{"formula": "rhombohedral thallium thulium selenide (TlTmSe2)", "sg": "#166", "case": "electrons", "xc": "HSE06", "Seebeck coefficient at 600 K (doping 1e+18 per cm³) [μV/K]": -667, "Seebeck coefficient at 600 K (doping 1e+19 per cm³) [μV/K]": -469, "Seebeck coefficient at 600 K (doping 1e+20 per cm³) [μV/K]": -273, "Seebeck coefficient at 600 K (doping 1e+21 per cm³) [μV/K]": -105}